DFT results

[GGA-PBE] orthorhombic lanthanum sesquioxide (Pbcn, no. 60): volumetric mass density = 6.195 g/cc, mean NN distance = 2.395 Å, lattice constant a = 8.963 Å, unit-cell parameter b = 6.211 Å, c-axis length = 6.275 Å, shortest interatomic distance involving La = 2.394 Å [experiment: La2O3 (P-3m1): density 6.51 g/cm³ (approximate)]
[GGA-PBEsol] orthorhombic GeSi2O6 (C222, no. 21): volumetric mass density = 2.830 g/cc, mean NN distance = 1.630 Å, lattice constant a = 5.143 Å, unit-cell parameter b = 9.049 Å, c-axis length = 5.669 Å, average distance from the Ge site to its 4 nearest neighbors = 1.731 Å
[GGA-PBEsol] AuGa2 (Fm-3m): volumetric mass density = 9.915 g/cc, mean NN distance = 2.635 Å, lattice constant a = 6.085 Å, average distance from the Ga site to its 4 nearest neighbors = 2.635 Å [experiment: a = 6.075 Å (fluorite type)]
[GGA-PBE] rhombohedral Ge3Si5 (R3m, no. 160): volumetric mass density = 3.448 g/cc, mean NN distance = 2.390 Å, lattice constant a = 3.937 Å, c-axis length = 38.56 Å, average distance from the Ge site to its 4 nearest neighbors = 2.428 Å
[GGA-PBE] Au4Ge3Si3 (P-6m2): volumetric mass density = 9.222 g/cc, mean NN distance = 2.638 Å, lattice constant a = 4.256 Å, average distance from the Au site to its 8 nearest neighbors = 2.714 Å
[GGA-PBEsol] ZnHgS2 (P-4m2): volumetric mass density = 6.185 g/cc, mean NN distance = 2.387 Å, lattice constant a = 3.947 Å, c-axis length = 5.689 Å, average distance from the Zn site to its 4 nearest neighbors = 2.339 Å
[PBE+D3(BJ)] WMo2TiSe8 (P-6m2): volumetric mass density = 7.303 g/cc, mean NN distance = 2.533 Å, lattice constant a = 3.314 Å, c-axis length = 25.23 Å, average distance from the Ti site to its 6 nearest neighbors = 2.527 Å
[GGA-PBEsol] orthorhombic Y3TaO7 (Cmme, no. 67): volumetric mass density = 6.653 g/cc, mean NN distance = 2.129 Å, lattice constant a = 7.361 Å, unit-cell parameter b = 14.32 Å, c-axis length = 5.301 Å, shortest interatomic distance involving Ta = 2.134 Å
[GGA-PBEsol] hexagonal CoFe (P-6m2, no. 187): volumetric mass density = 9.701 g/cc, mean NN distance = 2.386 Å, lattice constant a = 2.422 Å, c-axis length = 3.866 Å, average distance from the Co site to its 12 nearest neighbors = 2.404 Å [experiment: CoFe (phase not stated): density 8031 kg/m³]
[r2SCAN+D3(BJ)] TlNbSe2Te2 (P-6m2): volumetric mass density = 7.643 g/cc, mean NN distance = 2.816 Å, lattice constant a = 3.796 Å, c-axis length = 12.37 Å, average distance from the Tl site to its 6 nearest neighbors = 2.825 Å
[GGA-PBEsol] tetragonal EuPbTi2O6 (P4/mmm, no. 123): volumetric mass density = 7.712 g/cc, mean NN distance = 2.102 Å, lattice constant a = 3.898 Å, c-axis length = 7.806 Å, average distance from the Pb site to its 12 nearest neighbors = 2.798 Å
[GGA-PBEsol] monoclinic Pb3Sn (C2/m, no. 12): volumetric mass density = 10.52 g/cc, mean NN distance = 3.368 Å, lattice constant a = 5.941 Å, unit-cell parameter b = 3.538 Å, c-axis length = 11.39 Å, conventional-cell β = 102.7 deg
[r²SCAN] monoclinic Cs2GeSe3 (C2/m, no. 12): volumetric mass density = 4.104 g/cc, mean NN distance = 2.766 Å, lattice constant a = 14.42 Å, unit-cell parameter b = 7.491 Å, c-axis length = 10.47 Å, conventional-cell β = 124.5 deg [experiment: Cs2GeSe3 (monoclinic): density 4.248 g/cm³ (X-ray density)]
[GGA-PBEsol] α-lanthanum metal: volumetric mass density = 6.739 g/cc, mean NN distance = 3.617 Å, lattice constant a = 3.672 Å, c-axis length = 11.72 Å, average distance from the La site to its 12 nearest neighbors = 3.645 Å [experiment: density 6.145 g/cm³ (at STP), a = 3.754 Å (α hcp, 298 K)]
[GGA-PBEsol] hexagonal LaCo3Si2 (P6/mmm, no. 191): volumetric mass density = 7.364 g/cc, mean NN distance = 2.434 Å, lattice constant a = 5.279 Å, c-axis length = 3.475 Å, average distance from the Co site to its 8 nearest neighbors = 2.475 Å
[GGA-PBEsol] D019 trinickel aluminide: volumetric mass density = 7.723 g/cc, mean NN distance = 2.472 Å, lattice constant a = 5.005 Å, c-axis length = 4.025 Å, average distance from the Al site to its 12 nearest neighbors = 2.496 Å [experiment: Ni3Al (Pm-3m): density 7.5 g/cm³]
[GGA-PBEsol] trigonal WV7N8 (P-3m1, no. 164): volumetric mass density = 7.841 g/cc, mean NN distance = 2.055 Å, lattice constant a = 5.470 Å, c-axis length = 5.332 Å, average distance from the V site to its 6 nearest neighbors = 2.062 Å
[GGA-PBE] cubic Li2ErIn (Fm-3m, no. 225): volumetric mass density = 5.810 g/cc, mean NN distance = 3.017 Å, lattice constant a = 6.968 Å, average distance from the Er site to its 8 nearest neighbors = 3.017 Å
[GGA-PBEsol] NiAs-type nickel monotelluride: volumetric mass density = 8.736 g/cc, mean NN distance = 2.613 Å, lattice constant a = 3.971 Å, c-axis length = 5.185 Å, average distance from the Ni site to its 8 nearest neighbors = 2.624 Å [experiment: density 8.08 g/cm³ (NiAs type, powder, pycnometry), a = 3.965, c = 5.365 Å (hexagonal)]
[GGA-PBEsol] zinc-blende CdSe (F-43m), -1% biaxial strain in the (001) plane: volumetric mass density = 5.663 g/cc, mean NN distance = 2.632 Å, shortest Se–neighbor distance in the first coordination shell = 2.632 Å, maximum first-shell Se–neighbour separation r_max = 2.632 Å, ε⊥ (normal to the (001) plane) = 1.428 % [experiment: unstrained CdSe (zinc blende, F-43m): density 5.66 g/cm³]
[GGA-PBEsol] hcp Mn (P63/mmc): volumetric mass density = 8.845 g/cc, mean NN distance = 2.435 Å, lattice constant a = 2.452 Å, c-axis length = 3.963 Å, shortest interatomic distance involving Mn = 2.435 Å [experiment: Mn (I-43m): density 7.42 g/cm³ (from specific gravity)]
[GGA-PBE] ZrS2O6 (Pa-3): volumetric mass density = 2.737 g/cc, mean NN distance = 1.613 Å, lattice constant a = 8.481 Å, average distance from the Zr site to its 6 nearest neighbors = 2.093 Å
[GGA-PBE] monoclinic TaNbAsN (Pc, no. 7): volumetric mass density = 9.089 g/cc, mean NN distance = 2.172 Å, lattice constant a = 4.865 Å, unit-cell parameter b = 5.023 Å, c-axis length = 6.257 Å, conventional-cell β = 119.9 deg
[r²SCAN] Ti4SiAl3 (Cmmm): volumetric mass density = 4.019 g/cc, mean NN distance = 2.770 Å, lattice constant a = 5.579 Å, unit-cell parameter b = 11.14 Å, c-axis length = 3.994 Å, average distance from the Si site to its 12 nearest neighbors = 2.790 Å